Formula & Space group & System & Functional & Remark & Result \\
\hline
CoPd5 & P-62m & (10-10) in-plane biaxial strain of +1.5% & PBEsol & - & softest optical mode frequency at q = 0 (negative if unstable) 96.02 1/cm \\
epsilon-In2S3 & - & - & PBEsol & - & softest optical mode frequency at q = 0 (negative if unstable) 62.05 1/cm; isotropic average of the lattice thermal conductivity tensor at 300 K 3.703 W/(m K); κph(300 K) perpendicular to the c axis 3.443 W/(m K); lattice thermal conductivity parallel to c (300 K) 4.224 W/(m K); κl,avg (300 K, no isotope scattering) 3.708 W/(m K) \\
Ti2BTe & R-3m & - & r²SCAN & - & softest optical mode frequency at q = 0 (negative if unstable) 138.0 1/cm; ab-plane electron-phonon resistivity at 300 K 27.63 μΩ cm; phonon-induced electrical resistivity in the c direction at 300 K 158.4 μΩ cm; electron-phonon mass enhancement parameter λ 0.491; electronic mean free path ℓ at 300 K 3.890 nm \\
ZrRh2Ag & P4/mmm & - & HSE06 & - & softest optical mode frequency at q = 0 (negative if unstable) 114.8 1/cm \\
CSi3 & P-6m2 & - & r²SCAN & - & softest optical mode frequency at q = 0 (negative if unstable) 92.62 1/cm \\
cinnabar-type CdTe & P3121 & - & HSE06 & - & softest optical mode frequency at q = 0 (negative if unstable) 22.70 1/cm \\
H3SBr & R3m & uniaxial strain ε = +3% along [1-100] & PET-OMat-S+D3(BJ) (machine-learned potential) & - & softest optical mode frequency at q = 0 (negative if unstable) 111.5 1/cm \\
Y3GaSe2 & Immm & - & HSE06 & - & softest optical mode frequency at q = 0 (negative if unstable) 90.97 1/cm \\
Al2PbBr6 & R3 & lattice fixed to that of Ga2PbBr6 & HSE06+D3 & - & softest optical mode frequency at q = 0 (negative if unstable) 26.40 1/cm \\
Ga4Al3PAs6 & R3m & on the lattice of In4Al3PAs6 & PBEsol & - & softest optical mode frequency at q = 0 (negative if unstable) 36.23 1/cm \\
paramontroseite VO2 & - & (010) in-plane biaxial strain of -2.4% & r²SCAN & - & softest optical mode frequency at q = 0 (negative if unstable) 50.64 1/cm \\
Al7As5Sb2 & I-4m2 & - & r²SCAN & - & softest optical mode frequency at q = 0 (negative if unstable) 51.54 1/cm; isotropic average of the lattice thermal conductivity tensor at 300 K 39.66 W/(m K); κph(300 K) perpendicular to the c axis 47.97 W/(m K); κl,avg (300 K, no isotope scattering) 40.26 W/(m K) \\
Mg6SO3Se2 & P1 & - & PBEsol & - & softest optical mode frequency at q = 0 (negative if unstable) 60.71 1/cm; relative permittivity εr (electronic contribution, averaged over directions) 4.519; mean long-wavelength refractive index 2.126 \\
InAl5As3Sb3 & P3m1 & - & PET-OMAD-S (machine-learned potential) & - & softest optical mode frequency at q = 0 (negative if unstable) 31.49 1/cm \\
Pd3Au & I4/mmm & at 8 gigapascals & r²SCAN & - & softest optical mode frequency at q = 0 (negative if unstable) 133.1 1/cm \\
V4Au & I4/m & - & PBEsol & - & softest optical mode frequency at q = 0 (negative if unstable) 142.4 1/cm \\
Mg2Pb3S3Se2 & R-3m & +2% biaxial strain in the (10-10) plane, other dimensions held & PBEsol & - & softest optical mode frequency at q = 0 (negative if unstable) 31.77 1/cm \\
Ca2Fe2Ge2C & C2/m & - & PBEsol & - & softest optical mode frequency at q = 0 (negative if unstable) 127.3 1/cm \\
InGa3P3Sb & P3m1 & - & r²SCAN & - & softest optical mode frequency at q = 0 (negative if unstable) 45.31 1/cm; isotropic average of the lattice thermal conductivity tensor at 300 K 24.67 W/(m K); κph(300 K) perpendicular to the c axis 27.72 W/(m K); κl,avg (300 K, no isotope scattering) 25.27 W/(m K) \\
Cu2HgBrCl2I & P1 & (001) in-plane biaxial strain of +1.6%, no out-of-plane cell relaxation & PET-OMat-S (machine-learned potential) & - & softest optical mode frequency at q = 0 (negative if unstable) 31.03 1/cm \\
Cs2SiS3 & C2/m & -1.5% uniaxial strain along [010] & PBEsol & - & softest optical mode frequency at q = 0 (negative if unstable) 29.27 1/cm; relative permittivity εr (electronic contribution, averaged over directions) 3.650; mean long-wavelength refractive index 1.911 \\
Sc3Ni2Cd & P4/mmm & - & SevenNet-l3i5 (machine-learned potential) & - & softest optical mode frequency at q = 0 (negative if unstable) 55.25 1/cm \\
Mg4MnSe2Te3 & Imm2 & - & MACE-MPA-0 (machine-learned potential) & not the ground state & softest optical mode frequency at q = 0 (negative if unstable) 38.54 1/cm \\
CaMgZn2In & I-4m2 & - & r²SCAN & - & softest optical mode frequency at q = 0 (negative if unstable) 91.76 1/cm \\